r²SCAN predicts that Mo_Al at the Σ5 (210)[001] STGB in L1₂ Al$_3$Sc (on an Al site at a distance of 1.3 Å from the grain boundary plane, 1 solute atom per 1.12 nm² of boundary) (remark: not checked against measurements) has a solute binding energy relative to a substitutional site in bulk Al$_3$Sc, negative if bound of 0.20 eV.